MgBeGa (space group Pnma), (100) surface | r2SCAN | work function 3.4 eV